As4Te3 (C2/m) by MS0 → DOS near E_F (about ±0.4 eV) 0.185 states/eV per atom
TaPd6Cu5 (010) (Cmmm), 11.8 Å thin film by hybrid DFT (HSE06) (remark: doubtful: it includes the strain energy of another functional's geometry) → specific surface energy 1.4 J/m2
MgRhIn2 (Cmcm) by DFT (r2SCAN) → mean atomic volume 20 Å3/atom
ScAuO3 (Cmmm), neutral Au vacancy (site 2 of 2), 30-atom cell by GW (G0W0@r2SCAN) → calculated maximum bandgap in the neighbourhood of the Fermi energy 2.070 eV, calculated energy separation between the highest filled and lowest empty states 2.070 eV